DFT results

Q: What does DFT-r2SCAN give for V3Mo2 in R-3m (remark: metallic, and in good metals electrons carry most of the heat)?
A: The electronic thermal conductivity by Wiedemann Franz at 300 K is 53 W/(m K), the bulk over shear modulus is 3.19, the longitudinal sound speed is 6.27 km/s, the transverse sound speed is 2.95 km/s, the mean sound speed is 3.31 km/s, the Debye temperature is 408 K and the minimum lattice thermal conductivity is 1.2 W/(m K).

Task: estimate the DFT-r2SCAN result for NiV$_{3}$Nb$_{2}$ in P6$_{3}$/mmc, No. 194.
Answer: volume 14.5 Å³ per atom

Task: estimate the r²SCAN+rVV10 result for Tl2U2SnSe6 in C2/m.
Answer: volume 31.5 Å³ per atom

Q: What does r²SCAN+U give for VKHSe$_{2}$O$_{7}$ in P2$_{1}$/m, No. 11?
A: The bulk over shear modulus is 1.66, the longitudinal sound speed is 4.32 km/s, the transverse sound speed is 2.50 km/s, the mean sound speed is 2.77 km/s, the Debye temperature is 344 K and the minimum lattice thermal conductivity is 0.90 W/(m K).